DFT results

Task: estimate the HSE06 result for orthorhombic Rb₂GeBr₂Cl₂ (Fmm2).
Answer: calculated direct band gap 2.49 eV

Task: estimate the r2SCAN+rVV10, averaged at 300 K result for tetragonal BiMgK (P4/nmm).
Answer: mean hole effective mass mh* 0.53 m_e

Q: What does r2SCAN give for trigonal MoSiN₂S (P3m1)?
A: The atomic volume is 13 Å³ per atom.

Q: What does HSE06 give for rhombohedral IrTlBr₆ (R3̄)?
A: The calculated direct band gap is 0.50 eV.

Task: estimate the r2SCAN result for orthorhombic ordered Rb₀.₂₅Na₀.₇₅MgF₃ (Pmc2₁).
Answer: atomic volume 12 Å³ per atom

Task: estimate the time-dependent r2SCAN result for AlWB MAB phase.
Answer: energy loss at the strongest EEL peak by time-dependent density functional theory 23.1 eV

Q: What does r2SCAN give for rhombohedral MoO₂F₂ (R3m)?
A: The net spin moment is 0.0 μ_B/atom.

Task: estimate the r2SCAN, of the electrons alone, at long wavelengths result for cubic antiperovskite Ca₃SbN.
Answer: refractive index (RI) 2.938 and Δn 0.000

Q: What does r2SCAN+rVV10 give for rhombohedral HfLiS₂ (R3̄m)?
A: The net spin moment is 0.0 μ_B/atom.

Task: estimate the r2SCAN+rVV10 result for CuZrTaS5 (P21/m).
Answer: CBM effective mass 0.61 m_e

Q: What does HSE06+D3 give for InGaS3 (Cmc21)?
A: The net spin moment is 0.0 μ_B/atom.

Q: What does r2SCAN give for hexagonal Be₃CaO₄ (P6̄2c)?
A: The atomic volume is 10 Å³ per atom.

Q: What does r2SCAN give for trigonal PbAgSeI (P3m1)?
A: The crystal density is 6.44 g/cm³ and the crystal binding energy relative to isolated atoms is 2.83 eV/atom.

Task: estimate the r2SCAN result for trigonal Ru₂WV₂Si (P3̄m1).
Answer: calculated band-gap energy 0.0 eV

Q: What does r2SCAN give for rhombohedral Be₃CuTiSc (R3m)?
A: The crystal density is 4.08 g/cm³, the E_hull (compound itself excluded from the hull) is 113 meV/atom, the crystal binding energy relative to isolated atoms is 4.14 eV/atom and the density of states at the Fermi energy is 0.74 per eV per atom.

Q: What does r2SCAN+rVV10 give for TlVO3 (R-3)?
A: The average in-plane mh* is 0.74 m_e.

Q: What does r2SCAN give for AuCu3-type YIn3 (Pm-3m)?
A: The crystal density is 7.31 g/cm³, the E_hull (compound itself excluded from the hull) is -97 meV/atom and the density of states at the Fermi energy is 0.48 per eV per atom.

Q: What does r2SCAN give for BaMg2 (P63/mmc)?
A: The hyperbolic bandwidth is 0.00 eV, the C* is 3, the L* value is 82, the a* is 3, the b* color value (+ yellow, − blue) is 2 and the minimum plasma frequency over polarization directions is 1.96 eV.

Q: What does r2SCAN give for hexagonal BeNbB (P6₃/mmc)?
A: The formation enthalpy is -0.7 eV/atom.

Task: estimate the r2SCAN result for tetragonal Ti₄AlN₅ (P4/nmm).
Answer: crystal density 5.17 g/cm³, E_hull (compound itself excluded from the hull) 63 meV/atom, crystal binding energy relative to isolated atoms 6.44 eV/atom and density of states at the Fermi energy 0.31 per eV per atom

Task: estimate the G0W0 from r2SCAN result for cubic ordered K₀.₅Li₀.₅Br (Fd3̄m).
Answer: calculated minimum direct gap minus fundamental gap from G0W0, excluding exciton binding 0.00 eV

Q: What does PBEsol, for the best-conducting or the mean polarisation give for orthorhombic VTaP (Pnma) (wavelength: 450, thickness: 10)?
A: The lowest plasmon resonance energy (max-conductivity or avg. polarization) is 22.15 eV.

Task: estimate the r2SCAN+rVV10 result for GaSiS (R-3m).
Answer: atomic volume 21 Å³ per atom

Task: estimate the r2SCAN+rVV10 result for monoclinic TlI₃ (C2/m).
Answer: total (electronic + ionic) dielectric constant 32

Q: What does r2SCAN+rVV10 give for orthorhombic Zr₂MnLi₄Br₁₂ (Cmmm) (remark: the magnetic order is undecided)?
A: The net spin moment is 0.3 μ_B/atom.

Task: estimate the r2SCAN+rVV10 result for hexagonal CaBa₂Br₆ (P6̄2m).
Answer: crystal density 4.77 g/cm³ and E_hull (compound itself excluded from the hull) 17 meV/atom

Q: What does HSE06 give for orthorhombic CoNaRbH₅ (Pmmm)?
A: The calculated band-gap energy is 2.8 eV.

Q: What does r2SCAN give for tetragonal MgLiSBr (P4/nmm)?
A: The formation enthalpy is -1.7 eV/atom.

Task: estimate the HSE06 result for tetragonal CrSe (P4/nmm).
Answer: calculated direct band gap 1.62 eV

Task: estimate the PBEsol result for Nb2SeS3 (P-3m1).
Answer: net spin moment 0.0 μ_B/atom

Task: estimate the PBEsol result for hexagonal Mo₃Sb₄Te₂S₆ (P6̄m2) (wavelength: 633, thickness: 10).
Answer: minimum plasma frequency over polarization directions 0.32 eV, middle principal plasma frequency normalised by the highest 1, R at 633 nm 45 %, plasmonic figure of merit −ε′/ε″ at 633 nm 0.00, L* value 77 and a* -2

Q: What does r2SCAN give for orthorhombic MoK₂O₃F₂ (Pna2₁)?
A: The atomic volume is 15 Å³ per atom.